Formula & Case & Theory & Remark & Result \\
\hline
amorphous MoO$_{3}$ with 4.1 OH/nm² (model of the native oxide on Mo) & reaction O-H* + Ru(C6H6)(chd) → O-Ru(chd)(C6H6·H)* (Ru(C6H6)(chd) = (benzene)(1,3-cyclohexadiene)ruthenium), cell footprint 1.46 nm² & HSE06-D3(BJ)//r2SCAN+rVV10 & r2SCAN+rVV10 missed its lab check on barriers; a lower path may exist; from a constrained structure, not a true saddle; its electronic state is in doubt; one patch of a glass that a learned potential made & activation energy E$_{a}$ referenced to the adsorbed state 2.49 eV; transition-state energy relative to the separated reactants 0.85 eV \\
gas-phase dissociative electron attachment e⁻ + Fe(C4H6)(CO)3 → Fe(CO)3⁻ + 1,3-C4H6 & ligand: butadiene & ωB97M-V//ωB97X-D3(BJ) & not checked against measurements; the double hybrid and the other functionals disagree; a ground state's spin is unsure & thermodynamic threshold energy at 0 K 0.97 eV \\
chlorine-terminated Si(001)-2×1 surface, in-plane strain +3.0% (positive = tensile) & reaction H2(g) + Cl* → H* + HCl(g) (exchange with a surface group; the two bonds swap partners) at a surface Si atom, cell cross-section 2.51 nm² parallel to the surface & rev-vdW-DF2//r2SCAN+rVV10 & not checked against measurements & adsorption energy before reaction (negative if bound) -0.04 eV; energy of reaction between isolated reactants and isolated products 0.79 eV; E$_{rxn}$ with the gaseous product still adsorbed, relative to the separated reactants 0.65 eV; desorption energy E$_{des}$ (gaseous product) 0.14 eV \\
CHC* adlayer on β-Mo$_{2}$N(001) (Mo/N termination) & 1.08 nm² of surface per periodic cell & rev-vdW-DF2 & not checked against measurements; the surface itself rearranges; a forced packing, past saturation & E$_{f}$ per adsorbate at 13.0 nm⁻² (average, referenced to CH$_{4}$(g) and H$_{2}$(g)) 3.78 eV \\